Simulation summary

Within ωB97M-V/SMD//B3LYP-D4, the third transition state in the aqueous cleavage of the Si-Si bond of SiF2-Si on an edge of a ten-atom cage cut from silicon and capped with H, as on a (100) face (a cluster model of silicon) by F⁻ (3 further explicit waters, etchant at 1 mol/L, associative path; at this point: H transfer) is found to have an IAO partial charge of the central Si of 1.67 e and a q$_{IAO}$(leaving Si) of -0.26 e.
Within ωB97M-V/SMD//B3LYP-D4, the intermediate in the aqueous cleavage of the Si-Ge bond of SiH3-GeH3 (a cluster model of SiGe) by water (3 further explicit waters, in pure water, direct path with no adduct; at this point: with the bond broken and a new group on the center) is found to have an IAO partial charge of the central Si of 1.03 e, a q$_{IAO}$(leaving Ge) of -0.34 e and a WBI of the newly formed Si–O bond of 0.73.